First-principles data

r2SCAN+rVV10 predicts that a surface Zn atom (bonded to 3 O, and to C of the adsorbate; 1.6 Å below the adsorbate-free surface's top heavy atom) beside intact adsorbed GaMe3 on clean amorphous InGaZnO4 surface (coverage 0.86 per nm²) (remark: one small patch, and a learned potential made the glass; at best metastable, as a reacted form is lower) has a shortest bond length Zn-O of 1.92 Å, a longest bond length Zn-O of 2.04 Å and a bond length Zn-C (to the adsorbate) of 2.32 Å. harmonic transition-state theory on RPBE//rev-vdW-DF2 predicts that the reaction Ru(Me-amd)(CO)* → Ru(Me-amd)* + CO* on Ru(10-11) (Me-amd: N,N'-dimethylacetamidinate) has a log10 of the backward rate constant in s⁻¹ (300 °C, per site at unit coverages) of 8.0. rev-vdW-DF2 gives C6* chain cleavage to CCCCC* and C* on Mo(110) (chain-C6: a chain of bare carbon atoms) a C-C distance in the transition state (breaking bond) of 1.94 Å, a magnitude of the transition state's imaginary frequency (rigid slab) of 443 cm-1, a net Bader charge on the adsorbate in the transition state of -3.42 e and a zero-point correction to the forward barrier of -0.09 eV. HSE06 gives a vacancy–C defect pair (V_N–C_Si) in beta-Si3N4 (charge 0, spin 1/2, on the N site with 3 Si at a mean 1.73 Å, about Cs symmetry, nucleus: Si with 4 N at 1.73 to 1.74 Å, 5.17 Å from the atom with the most spin, mean of 2 alike) a net spin on the atom (in its Voronoi cell) of 0.002 electrons, a net s spin on the atom (in its PAW sphere) of 0.001 electrons and a net p spin on the atom (in its PAW sphere) of 0.001 electrons. BEEF-vdW on rescaled rev-vdW-DF2 geometries gives substitutional Ru at the Ni site 5.0 Å below the Ni/Si-terminated NiSi(010) surface (axes b < a < c) (remark: the same calculation in rev-vdW-DF2 missed its lab check on pure metals) a substitution energy (Ru taken from solid Ru, Ni returned to ferromagnetic solid Ni) of 0.03 eV. PBEsol (partly with r2SCAN force constants) + T-matrix and Boltzmann transport gives a substitutional P impurity at the Zn site in wurtzite ZnO (P63mc) (charge +3, no free-carrier scattering, 1e20 defects/cm³, averaged over directions) (remark: the same calculation in r2SCAN missed its lab check on dopants that give free carriers) a lattice thermal conductivity at 300 K (with only the defect's mass change) of 43.4 W/(m K). HSE06-D3(BJ)//r2SCAN+rVV10 gives the reaction MoCl5 → MoCl4* + Cl* at a full inhibitor layer of butanethiol (bound by BuSH + OH* → C4H9S* + H2O; 5.7 per nm²) on wurtzite CoO(0001) with 5.7 bridging OH per nm² (a model of cobalt's native oxide) (1.40 nm² cell) (remark: not checked against measurements; a surface atom is drawn up, over an unknown barrier; its electronic state is in doubt; other bonds change too) a reaction energy (from the separated reactants to the adsorbed products) of -0.52 eV. r2SCAN-D4//ωB97X-D3(BJ) gives the gas-phase dissociative ionization e⁻ + ZnEt2(NHMe2) → ZnEt(NHMe2)⁺ + C2H5 + 2 e⁻ (remark: not checked against measurements) a thermochemical threshold energy at 0 K of 7.42 eV.